First-principles data

* SiH3N(CH3)2 adsorbed on Si-terminated CoSi2(111) precovered with 5.4 Co per nm², 1.12 nm² cell: rev-vdW-DF2 (remark: an adsorbed state may be short-lived; it may split as it lands) shortest N–Co bond length between adsorbate and surface 2.03 Å, shortest Si–Co bond length between adsorbate and surface 2.31 Å, shortest Si(adsorbate)–Si(surface) bond length 2.70 Å, shortest H–Co bond length between adsorbate and surface 1.52 Å, length of the C–N bond in the adsorbed state 1.49 Å, length of the N–Si bond in the adsorbed state 1.86 Å